Calculated properties

Compound, System, Functional, Remark, Mean θ_tilt (tail axis to surface normal) [deg]
clean TiN(100) surface, "ordered monolayer of the phosphonic acid C18H39O3P (R-PO(OH)2 → RPO3* + H2, R = octadecyl), grafting density 3.2 molecules/nm², 2 per simulation cell", rev-vdW-DF2, this kind of calculation missed its lab check; such tilts were far too large, 55
bare wurtzite ZnO(10-10), "ordered monolayer of the phosphonic acid C18H39O3P (R-PO(OH)2 → RPO3H* + H*, R = octadecyl, H* on a surface anion), grafting density 2.39 molecules/nm², 2 per simulation cell", rev-vdW-DF2, "this kind of calculation missed its lab check; such tilts were far too large; protons moved, so the layer isn't quite the equation's product", 64
"Si(100)-(2×1), with one H on each dimer atom", "ordered monolayer of the alkene C12H7F17 (Si-H* + R-CH=CH2 → Si-CH2CH2R*, R = 1H,1H,2H,2H-perfluorodecyl), 3.38 molecules per nm², 2 per cell", rev-vdW-DF2, this kind of calculation missed its lab check; such tilts were far too large, 35
adsorbate-free α-Al2O3(0001), "ordered monolayer of the phosphonic acid C10H6F17O3P (R-PO(OH)2 → RPO3H* + H*, R = 1H,1H,2H,2H-perfluorodecyl, H* on a surface anion), grafting density 2.04 molecules/nm², 2 per simulation cell", rev-vdW-DF2, "this kind of calculation missed its lab check; such tilts were far too large; protons moved, so the layer isn't quite the equation's product; includes a rearrangement of the surface", 60
bare Cu(100), "ordered monolayer of the phosphonic acid C18H39O3P (R-PO(OH)2 → RPO3H* + ½ H2, R = octadecyl), 4.51 molecules per nm², 2 per cell", rev-vdW-DF2, this kind of calculation missed its lab check; such tilts were far too large, 39
adsorbate-free monoclinic HfO2(-111) surface, "ordered monolayer of the amine C8H19N (R-NH2 → RNH2*, R = octyl), grafting density 4.58 molecules/nm², 2 per simulation cell", rev-vdW-DF2, this kind of calculation missed its lab check; such tilts were far too large, 36.5
bare anatase TiO2(101), "ordered monolayer of the phosphonic acid C12H11O3P (R-PO(OH)2 → RPO3H* + H*, R = biphenyl-4-yl, H* on a surface anion), 5.17 molecules per nm², 2 per cell", rev-vdW-DF2, "this kind of calculation missed its lab check; such tilts were far too large; not every molecule is bonded to the surface; protons moved, so the layer isn't quite the equation's product", 9.5
clean cobalt (0001) surface, "ordered monolayer of the amine C18H39N (R-NH2 → RNH2*, R = octadecyl), grafting density 5.44 molecules/nm², 2 per simulation cell", rev-vdW-DF2, this kind of calculation missed its lab check; such tilts were far too large, 20.5
bare Mo(110), "ordered monolayer of the phosphonic acid C11H23O3P (R-PO(OH)2 → RPO3H* + ½ H2, R = undec-10-enyl), 4.09 molecules per nm², 2 per cell", rev-vdW-DF2, this kind of calculation missed its lab check; such tilts were far too large, 44
(0001) face of α-quartz (SiO2) carrying 9.7 geminal silanol groups per square nanometre, "ordered monolayer of the silanetriol C6H8O3Si (O-H* + R-Si(OH)3 → O-Si(OH)2R* + H2O, R = phenyl), grafting density 4.87 molecules/nm², 2 per simulation cell", rev-vdW-DF2, this kind of calculation missed its lab check; such tilts were far too large; the silanes aren't cross-linked; includes a rearrangement of the surface, 14
clean tungsten (110) surface, "ordered monolayer of the phosphonic acid C8H19O3P (R-PO(OH)2 → RPO3H* + ½ H2, R = octyl), grafting density 4.04 molecules/nm², 2 per simulation cell", rev-vdW-DF2, this kind of calculation missed its lab check; such tilts were far too large, 43.5